Formula, System, Method, Remark, Result
amorphous In-Ga-Zn-O (In:Ga:Zn = 1:4:1), "O atom (bonded to 1 In and 2 Ga; to 1 In and 3 Ga without the defect; 2.10 Å from the defect) at an O vacancy holding two H (charge 0; as two H on metals; the missing O was bonded to 1 In, 1 Ga and 2 Zn; nearest metals Zn at 1.9 Å, Zn at 2.0 Å, In at 2.2 Å, Ga at 2.3 Å and Ga at 3.6 Å)", r2SCAN, not checked against measurements; a learned potential made the glass; includes a lasting rearrangement of the glass; with the core hole its sign may differ, "O 1s binding energy shift in the initial-state approximation, relative to the O mean in the pristine film 0.15 eV; initial-state oxygen 1s core-electron binding energy minus that of the same atom without the defect 0.22 eV"
amorphous In-Ga-Zn oxide (In:Ga:Zn = 5:1:3), "O atom (bonded to 4 In; 2.56 Å from the defect) at an O vacancy holding one H (charge -1; as H on metal; the missing O was bonded to 3 In and 1 Zn; nearest metals In at 1.6 Å, In at 2.0 Å, Zn at 2.1 Å, In at 2.7 Å and In at 3.4 Å)", r2SCAN, "not checked against measurements; a learned potential made the glass; it may ionize in a larger cell; metals trap two of the electrons, and in HSE06 such forms are almost never as stable as charge +1; without the cell's charged background, about 0.2 eV higher per unit of positive charge; with the core hole its sign may differ", "O 1s binding energy shift in the initial-state approximation, relative to the O mean in the pristine film 0.35 eV; initial-state oxygen 1s core-electron binding energy minus that of the same atom without the defect -0.17 eV"
amorphous In-Ga-Zn-O (In:Ga:Zn = 2:3:1), "O atom (neighbours Ga at 1.83 Å (which has 4 O), Ga at 1.92 Å (4 O), In at 2.36 Å (6 O), Zn at 2.42 Å (5 O)), pristine structure from quench run 7", r2SCAN, not checked against measurements; a learned potential made the glass, "O 1s binding energy shift in the initial-state approximation, relative to the O mean in the pristine film 0.38 eV"
amorphous In-Ga-Zn oxide (In:Ga:Zn = 1:1:4), "O atom (bonded to 2 Ga and 1 Zn; 2.97 Å from the defect) at an O vacancy with one H 2.1 Å away (charge -1; as H on metal; the missing O was bonded to 1 Ga and 2 Zn; the metals nearest to the vacant site are Ga at 1.5 Å, Zn at 1.6 Å, Zn at 1.9 Å, Ga at 3.3 Å and Zn at 3.4 Å)", r2SCAN, "not checked against measurements; a learned potential made the glass; it may ionize in a larger cell; metals trap two of the electrons, and in HSE06 such forms are almost never as stable as charge +1; without the cell's charged background, about 0.2 eV higher per unit of positive charge; with the core hole its sign may differ", "O 1s binding energy shift in the initial-state approximation, relative to the O mean in the pristine film -0.13 eV; initial-state oxygen 1s core-electron binding energy minus that of the same atom without the defect -0.27 eV"
amorphous In-Ga-Zn oxide (In:Ga:Zn = 3:1:1), "O atom (bonded to 1 Ga and 2 Zn; 3.12 Å from the defect) at an O vacancy (charge 0; the missing O was bonded to 2 In and 2 Zn; nearest metals Zn at 1.6 Å, Zn at 1.8 Å, In at 1.8 Å, In at 2.5 Å and Zn at 3.7 Å)", r2SCAN, not checked against measurements; a learned potential made the glass; with the core hole its sign may differ, "O 1s binding energy shift in the initial-state approximation, relative to the O mean in the pristine film -0.28 eV; initial-state oxygen 1s core-electron binding energy minus that of the same atom without the defect 0.08 eV"
amorphous In-Ga mixed oxide with a molar In-to-Ga ratio of 2:1, "O atom (bonded to 1 In and 2 Ga; 3.01 Å from the defect) at interstitial H (charge +1; as a hydroxyl; nearest metals Ga at 2.4 Å, In at 2.6 Å, Ga at 2.9 Å, In at 2.9 Å and In at 3.1 Å)", r2SCAN, "not checked against measurements; a learned potential made the glass; without the cell's charged background, about 0.2 eV higher per unit of positive charge; with the core hole its sign may differ", "O 1s binding energy shift in the initial-state approximation, relative to the O mean in the pristine film 0.28 eV; initial-state oxygen 1s core-electron binding energy minus that of the same atom without the defect 0.10 eV"
amorphous In-Zn mixed oxide with a molar In-to-Zn ratio of 1:1, "O atom (bonded to 4 In; 3.13 Å from the defect) at an O vacancy holding two H (charge +2; as one H on metal and a hydroxyl; the missing O was bonded to 3 In and 1 Zn; nearest metals Zn at 1.8 Å, In at 2.2 Å, In at 2.3 Å, In at 2.8 Å and In at 3.0 Å)", r2SCAN, "not checked against measurements; a learned potential made the glass; without the cell's charged background, about 0.2 eV higher per unit of positive charge; with the core hole its sign may differ", "O 1s binding energy shift in the initial-state approximation, relative to the O mean in the pristine film 0.49 eV; initial-state oxygen 1s core-electron binding energy minus that of the same atom without the defect 0.24 eV"
amorphous In-Ga oxide (In:Ga = 1:1), "O atom (bonded to 2 In and 2 Ga; 2.85 Å from the defect) at an O vacancy (charge 0; the missing O was bonded to 3 In and 1 Ga; nearest metals Ga at 1.5 Å, In at 2.0 Å, In at 2.4 Å, In at 2.5 Å and Ga at 3.5 Å)", r2SCAN, not checked against measurements; a learned potential made the glass; with the core hole its sign may differ, "O 1s binding energy shift in the initial-state approximation, relative to the O mean in the pristine film -0.04 eV; initial-state oxygen 1s core-electron binding energy minus that of the same atom without the defect -0.12 eV"
amorphous Ga-Zn oxide (Ga:Zn = 2:1), "O atom (bonded to 2 Ga and 1 Zn; 3.35 Å from the defect) at an O vacancy holding one H (charge -1; as H on metal; the missing O was bonded to 3 Ga; nearest metals Ga at 1.6 Å, Ga at 1.7 Å, Ga at 2.2 Å, Zn at 3.3 Å and Ga at 3.5 Å)", r2SCAN, "not checked against measurements; a learned potential made the glass; metals trap two of the electrons; without the cell's charged background, about 0.2 eV higher per unit of positive charge; with the core hole its sign may differ", "O 1s binding energy shift in the initial-state approximation, relative to the O mean in the pristine film -0.01 eV; initial-state oxygen 1s core-electron binding energy minus that of the same atom without the defect -0.13 eV"
amorphous In-Ga oxide (In:Ga = 1:5), "O atom (bonded to 2 Ga; 2.81 Å from the defect) at interstitial H (charge -1; as H on metal; nearest metals Ga at 1.6 Å, Ga at 2.3 Å, Ga at 2.4 Å, Ga at 2.8 Å and Ga at 3.0 Å)", r2SCAN, "not checked against measurements; a learned potential made the glass; usually not the lowest form at this charge; without the cell's charged background, about 0.2 eV higher per unit of positive charge; with the core hole its sign may differ", "O 1s binding energy shift in the initial-state approximation, relative to the O mean in the pristine film -1.37 eV; initial-state oxygen 1s core-electron binding energy minus that of the same atom without the defect -0.08 eV"
amorphous In-Ga mixed oxide with a molar In-to-Ga ratio of 1:2, "O atom (bonded to 3 Ga; 3.79 Å from the defect) at an O vacancy holding one H (charge +1; as H on metal; the missing O was bonded to 3 Ga; nearest metals Ga at 1.6 Å, Ga at 2.8 Å, Ga at 2.9 Å, In at 3.1 Å and Ga at 3.5 Å)", r2SCAN, "not checked against measurements; a learned potential made the glass; without the cell's charged background, about 0.2 eV higher per unit of positive charge; with the core hole its sign may differ", "O 1s binding energy shift in the initial-state approximation, relative to the O mean in the pristine film 0.65 eV; initial-state oxygen 1s core-electron binding energy minus that of the same atom without the defect 0.47 eV"
amorphous In-Ga-Zn-O (In:Ga:Zn = 2:1:2), "O atom (bonded to 2 In, 1 Ga and 1 Zn; 2.96 Å from the defect) at an O vacancy (charge 0; the missing O was bonded to 2 Ga and 1 Zn; nearest metals Ga at 1.3 Å, Zn at 1.9 Å, Ga at 2.7 Å, Zn at 2.8 Å and In at 3.4 Å)", r2SCAN, not checked against measurements; a learned potential made the glass; includes a lasting rearrangement of the glass; with the core hole its sign may differ, "O 1s binding energy shift in the initial-state approximation, relative to the O mean in the pristine film -0.31 eV; initial-state oxygen 1s core-electron binding energy minus that of the same atom without the defect 0.11 eV"
amorphous In-Ga oxide (In:Ga = 3:1), "O atom (neighbours In at 2.10 Å (which has 5 O), In at 2.14 Å (5 O), In at 2.18 Å (5 O); 2.86 Å from the defect) at an O vacancy (charge +2; the missing O was bonded to 4 In; nearest metals In at 2.2 Å, In at 2.4 Å, In at 2.7 Å, In at 2.7 Å and In at 3.3 Å)", r2SCAN, "not checked against measurements; a learned potential made the glass; includes a lasting rearrangement of the glass; without the cell's charged background, about 0.2 eV higher per unit of positive charge; with the core hole its sign may differ", "O 1s binding energy shift in the initial-state approximation, relative to the O mean in the pristine film -0.29 eV; initial-state oxygen 1s core-electron binding energy minus that of the same atom without the defect -0.65 eV"
amorphous In-Ga-Zn oxide (In:Ga:Zn = 1:3:6), "O atom (bonded to 2 In and 2 Zn; 2.38 Å from the defect) at an O vacancy holding two H (charge +2; as one H on metal and a hydroxyl; the missing O was bonded to 1 Ga and 3 Zn; nearest metals Ga at 1.6 Å, Zn at 2.1 Å, Zn at 2.1 Å, Zn at 2.6 Å and In at 3.4 Å)", r2SCAN, "not checked against measurements; a learned potential made the glass; without the cell's charged background, about 0.2 eV higher per unit of positive charge; with the core hole its sign may differ", "O 1s binding energy shift in the initial-state approximation, relative to the O mean in the pristine film 0.36 eV; initial-state oxygen 1s core-electron binding energy minus that of the same atom without the defect 0.44 eV"
amorphous Ga-Zn oxide (Ga:Zn = 1:1), "O atom (bonded to 3 Ga; 2.75 Å from the defect) at interstitial H (charge -1; as a hydroxyl; nearest metals Zn at 2.5 Å, Ga at 2.6 Å, Ga at 2.6 Å, Zn at 2.7 Å and Zn at 2.9 Å)", r2SCAN, "not checked against measurements; a learned potential made the glass; metals trap two of the electrons; without the cell's charged background, about 0.2 eV higher per unit of positive charge; with the core hole its sign may differ", "O 1s binding energy shift in the initial-state approximation, relative to the O mean in the pristine film -0.11 eV; initial-state oxygen 1s core-electron binding energy minus that of the same atom without the defect -0.26 eV"
amorphous Ga-Zn mixed oxide with a molar Ga-to-Zn ratio of 1:2, "O atom (bonded to 4 Zn; 2.94 Å from the defect) at an O vacancy (charge +2; the missing O was bonded to 1 Ga and 2 Zn; nearest metals Zn at 2.3 Å, Zn at 2.6 Å, Ga at 2.9 Å, Zn at 3.1 Å and Zn at 3.1 Å)", r2SCAN, "not checked against measurements; a learned potential made the glass; without the cell's charged background, about 0.2 eV higher per unit of positive charge; with the core hole its sign may differ", "O 1s binding energy shift in the initial-state approximation, relative to the O mean in the pristine film 0.08 eV; initial-state oxygen 1s core-electron binding energy minus that of the same atom without the defect 0.15 eV"
amorphous InGaZnO4 (cooled at 3 K/ps), "O atom (bonded to 3 In and 1 Ga; 2.87 Å from the defect) at an O vacancy (charge 0; the missing O was bonded to 1 In, 1 Ga and 1 Zn; nearest metals Zn at 1.5 Å, In at 1.6 Å, Ga at 2.6 Å, Ga at 3.3 Å and In at 3.7 Å)", r2SCAN, not checked against measurements; a learned potential made the glass; with the core hole its sign may differ, "O 1s binding energy shift in the initial-state approximation, relative to the O mean in the pristine film -0.07 eV; initial-state oxygen 1s core-electron binding energy minus that of the same atom without the defect -0.13 eV"
amorphous Ga2O3, "O atom (bonded to 3 Ga; 2.82 Å from the defect) at an O vacancy with one H 3.0 Å away (charge -1; as H on metal; the missing O was bonded to 3 Ga; the metals nearest to the vacant site are Ga at 1.5 Å, Ga at 1.8 Å, Ga at 2.3 Å, Ga at 3.2 Å and Ga at 3.5 Å)", r2SCAN, "not checked against measurements; a learned potential made the glass; metals trap two of the electrons; without the cell's charged background, about 0.2 eV higher per unit of positive charge; with the core hole its sign may differ", "O 1s binding energy shift in the initial-state approximation, relative to the O mean in the pristine film 0.41 eV; initial-state oxygen 1s core-electron binding energy minus that of the same atom without the defect -0.07 eV"
amorphous In-Zn mixed oxide with a molar In-to-Zn ratio of 5:1, "O atom (bonded to 3 In and 1 Zn; 3.15 Å from the defect) at an O vacancy holding two H (charge 0; as two H on metals; the missing O was bonded to 3 In; nearest metals In at 2.0 Å, In at 2.3 Å, In at 2.5 Å, Zn at 2.9 Å and In at 3.4 Å)", r2SCAN, not checked against measurements; a learned potential made the glass; with the core hole its sign may differ, "O 1s binding energy shift in the initial-state approximation, relative to the O mean in the pristine film 0.38 eV; initial-state oxygen 1s core-electron binding energy minus that of the same atom without the defect 0.03 eV"
glassy In2O3, "O atom (bonded to 4 In; 2.64 Å from the defect) at interstitial H (charge +1; as a hydroxyl; nearest metals In at 2.6 Å, In at 2.6 Å, In at 2.6 Å, In at 2.7 Å and In at 2.8 Å)", r2SCAN, "not checked against measurements; a learned potential made the glass; without the cell's charged background, about 0.2 eV higher per unit of positive charge; with the core hole its sign may differ", "O 1s binding energy shift in the initial-state approximation, relative to the O mean in the pristine film 0.40 eV; initial-state oxygen 1s core-electron binding energy minus that of the same atom without the defect -0.04 eV"
amorphous In-Zn mixed oxide with a molar In-to-Zn ratio of 1:3, "O atom (bonded to 1 In and 3 Zn; 2.98 Å from the defect) at interstitial H (charge -1; as a hydroxyl; nearest metals Zn at 2.4 Å, Zn at 2.4 Å, Zn at 2.7 Å, Zn at 2.8 Å and Zn at 2.9 Å)", r2SCAN, "not checked against measurements; a learned potential made the glass; it may ionize in a larger cell; metals trap two of the electrons, and in HSE06 such forms are almost never as stable as charge +1; includes a lasting rearrangement of the glass; without the cell's charged background, about 0.2 eV higher per unit of positive charge; with the core hole its sign may differ", "O 1s binding energy shift in the initial-state approximation, relative to the O mean in the pristine film 0.08 eV; initial-state oxygen 1s core-electron binding energy minus that of the same atom without the defect -0.39 eV"
amorphous In-Ga-Zn-O (In:Ga:Zn = 3:1:2), "O atom (bonded to 3 In and 1 Zn; 2.82 Å from the defect) at an O vacancy (charge +2; the missing O was bonded to 1 In, 2 Ga and 1 Zn; nearest metals Zn at 2.2 Å, Ga at 2.3 Å, Ga at 2.4 Å, In at 2.5 Å and Zn at 3.4 Å)", r2SCAN, "not checked against measurements; a learned potential made the glass; without the cell's charged background, about 0.2 eV higher per unit of positive charge; with the core hole its sign may differ", "O 1s binding energy shift in the initial-state approximation, relative to the O mean in the pristine film 0.40 eV; initial-state oxygen 1s core-electron binding energy minus that of the same atom without the defect 0.18 eV"
amorphous In-Zn mixed oxide with a molar In-to-Zn ratio of 1:5, "O atom (bonded to 2 In and 2 Zn; 2.85 Å from the defect) at an O vacancy holding one H (charge +1; as H on metal; the missing O was bonded to 4 Zn; nearest metals Zn at 1.9 Å, Zn at 2.0 Å, Zn at 2.0 Å, Zn at 2.6 Å and In at 3.0 Å)", r2SCAN, "not checked against measurements; a learned potential made the glass; without the cell's charged background, about 0.2 eV higher per unit of positive charge; with the core hole its sign may differ", "O 1s binding energy shift in the initial-state approximation, relative to the O mean in the pristine film 0.83 eV; initial-state oxygen 1s core-electron binding energy minus that of the same atom without the defect 0.26 eV"
amorphous In-Ga-Zn-O (In:Ga:Zn = 2:1:3), "O atom (bonded to 1 Ga and 4 Zn; 2.72 Å from the defect) at an O vacancy holding one H (charge +1; as H on metal; the missing O was bonded to 1 In, 1 Ga and 2 Zn; nearest metals Zn at 1.8 Å, Zn at 1.9 Å, In at 2.2 Å, Ga at 2.3 Å and Zn at 3.4 Å)", r2SCAN, "not checked against measurements; a learned potential made the glass; without the cell's charged background, about 0.2 eV higher per unit of positive charge; with the core hole its sign may differ", "O 1s binding energy shift in the initial-state approximation, relative to the O mean in the pristine film -0.01 eV; initial-state oxygen 1s core-electron binding energy minus that of the same atom without the defect 0.13 eV"